Computed values

[PBEsol at r²SCAN's lattice] Si, N–Sb complex (N_i–Sb_Si), charge +1, Cs symmetry, local vibrational mode: the 2nd highest of 2: harmonic vibrational frequency (64-site supercell, single k-point) = 769 cm⁻¹
[HSE06-D3(BJ)] SiO2(101) (α-cristobalite, 4.9 single silanols/nm²), band of the Si-O stretch of OH bonded to Si (mixed with the bend of OH bonded to Si; motion of the slab's own bonds; the lower in wavenumber of 2 such; 7 modes per cell), A_cell = 1.6 nm² (remark: such values missed their lab check in r2SCAN+rVV10): harmonic freq. (intensity-weighted avg.) = 897 cm⁻¹